PBE0-D3(BJ)//ωB97X-D3(BJ) predicts that the gas-phase ligand exchange Ru(MeCp)2 + AlH3 → RuH(MeCp) + AlH2(MeCp) (remark: not checked against measurements) has a H(products) − H(reactants) at 298 K of 270.2 kJ mol⁻¹.